crystal	case	method	remark	result
scission of the Si-N bond of SiF3-N(SiH3)2 (a Si3N4 model cluster) by OH⁻ in aqueous solution	1 explicit waters beyond the reactants, c(etchant) = 1 mol/L, associative	ωB97M-V/SMD//B3LYP-D4	this method missed its lab check; with so few waters the separated reactants lie too high, so the etchant seems too reactive	ΔG(separated reactants → reactant complex) at 25 °C 28.4 kJ/mol; ΔG of the adduct intermediate with respect to the separate reactants at 25 °C -110.1 kJ/mol; ΔG‡ of TS2 (Si–N scission with 2 H transfers, 25 °C) measured from the separated reactants -13.9 kJ/mol; Gibbs free energy change from the separated reactants to the product complex at 25 °C -124.4 kJ/mol
aqueous scission of the Si-Si bond in SiF-Si by OH⁻ together with N(CH3)4⁺ at the corner of a 10-atom silicon cage terminated with H, a cluster model of Si (111)	reactants plus 3 explicit H2O, preformed etchant complex conc. 1 M, associative mechanism	PBE0-D3(BJ)/SMD//B3LYP-D4	this method missed its lab check	ΔG(separated reactants → reactant complex) at 25 °C 23.9 kJ/mol; Gibbs free energy of the first transition state (Si-O bond formation) relative to the separated reactants at 25 °C 44.3 kJ/mol; ΔG of the adduct intermediate with respect to the separate reactants at 25 °C -17.7 kJ/mol; ΔG(separated reactants → TS2) at 25 °C (H transfer with Si–Si bond breaking) 11.5 kJ/mol; Gibbs free energy change from the separated reactants to the product complex at 25 °C -73.3 kJ/mol
the aqueous cleavage of the Si-O bond of Si(OH)2-O in the ring Si(OH)2O(Si(OH)2O)2 (a cluster model of strained SiO2) by water (helped by H3PO4)	3 further explicit waters, etchant at 1 mol/L, associative path	ωB97M-V/SMD//B3LYP-D4	this method missed its lab check	ΔG(separated reactants → reactant complex) at 25 °C 5.9 kJ/mol; Gibbs free energy change from the separated reactants to the product complex at 25 °C 23.0 kJ/mol
Ge-Ge bond of the germanium cluster model GeH2(OH)-GeH3 undergoing oxidation by H2O2 plus HCl in aqueous solution	nonconcerted oxidation, 3 additional explicit H₂O, 1 M preformed etchant complex	PBE0-D3(BJ)/SMD//B3LYP-D4	this method missed its lab check	ΔG(separated reactants → reactant complex) at 25 °C 9.5 kJ/mol; ΔG for forming the first intermediate, an adduct, from the separate reactants at 25 °C 19.8 kJ/mol; relative Gibbs energy of TS2 (hydrogen transfer, 25 °C, separated reactants as zero) 27.3 kJ/mol; Gibbs free energy change from the separated reactants to the second intermediate, an adduct, at 25 °C 24.8 kJ/mol; Gibbs energy of the third transition state relative to the separated reactants (2 Ge-O bonds form, Ge-Ge breaks and O-O breaks, 25 °C) 100.7 kJ/mol; Gibbs free energy change from the separated reactants to the product complex at 25 °C -361.0 kJ/mol